Calculated properties

r2SCAN+rVV10 gives F-covered Mo(100) at a coverage of 30.3 F atoms/nm², starting from the clean surface (0.79 nm² cell) (remark: a rebuilt layer, which a real surface needn't reach; its electronic state is in doubt; r2SCAN+rVV10's magnetism here may be an artefact) a Q_Bader (mean) of added F bound to 2 Mo of -0.70 e and an average F–Mo distance for added F with 2 bonded Mo neighbours of 2.078 angstrom.
DFT-r2SCAN gives an In atom (bonded to 4 O and 1 H; to 6 O without the defect; 2.36 Å from the defect) at an O vacancy holding one H (charge +1; as H on metal; the missing O was bonded to 2 In, 1 Ga and 1 Zn; nearest metals Ga at 1.8 Å, Zn at 2.2 Å, In at 2.6 Å, In at 2.8 Å and Ga at 3.3 Å) in melt-quenched amorphous InGaZnO4 (quench rate 270 K/ps) (remark: such values missed their lab check, which had only other elements; a learned potential made the glass) a nuclear quadrupole interaction constant C_Q(¹¹⁵In) of -249 MHz and an EFG asymmetry parameter η of 0.37.
rev-vdW-DF2 gives H2O adsorbed on Ru(10-15) precovered with 8.9 O per nm² (1.35 nm² cell) (remark: the layer rearranges into a higher form than its reference, and a lower one may exist; the search may have missed a lower arrangement of the layer) a d_min(O–Ru), adsorbate O to surface Ru of 2.17 angstrom and a longest intra-adsorbate O-H bond length of 1.00 angstrom.
r2SCAN-D4//ωB97X-D3(BJ) gives gaseous Pd(PMe3) (name: (trimethylphosphine)palladium) (remark: not checked against measurements) an ionisation energy (vertical) of 6.85 eV and an adiabatic ionization potential of 6.67 eV.
r2SCAN+rVV10 predicts that the reaction NH2* + Si(OH)(OtBu)3 → C12H27O4Si* + NH3 (Si(OH)(OtBu)3 = tris(tert-butoxy)(hydroxy)silane) on a-Si3N4 with 4.3 NH2/nm² and 4.3 NH/nm² (1.16 nm² cell) (remark: crowded by its periodic images; one patch of a glass that a learned potential made; the slab has a lower form) has a Bader net atomic charge of the reacting Si at the saddle point of 3.21 e, a Bader net atomic charge of the reacting N at the saddle point of -1.40 e, a Bader net atomic charge of the reacting O at the saddle point of -1.62 e and a Bader net atomic charge of the reacting H at the saddle point of 0.48 e.
RPBE on r2SCAN+rVV10 geometries gives one Ni atom on unsupported 1H-MoS2 monolayer at 6% biaxial tensile strain with a closest pair of S vacancies split between the two faces (remark: the same calculation in r2SCAN+rVV10 missed its lab check) an Eb at the lowest-energy site, relative to the free atom (positive = bound) of 3.93 eV and an energy change from an adatom on the pristine sheet to the most stable site of -1.07 eV.
HSE06 on r2SCAN geometries gives an H atom (of a hydroxyl; nearest O at 0.987 and 1.62 Å; its O has Ga at 1.94 Å (which has 5 O), In at 2.09 Å (5 O)) at interstitial H (charge +1; as a hydroxyl; nearest metals Ga at 2.4 Å, Ga at 2.6 Å, In at 2.6 Å, Ga at 2.8 Å and Ga at 2.9 Å) in amorphous In-Ga-Zn-O (In:Ga:Zn = 1:4:1) (remark: such values missed their lab check, which had only other elements; a learned potential made the glass; includes a lasting rearrangement of the glass) a nuclear quadrupole coupling constant C_Q of ²H of 0.217 MHz and an EFG asymmetry parameter η of 0.12.
PBE0-D3(BJ)//ωB97X-D3(BJ) predicts that the gas-phase dissociation Cd(OH)2 → Cd(OH) + OH (remark: not checked against measurements) has a D_0 of 3.35 eV.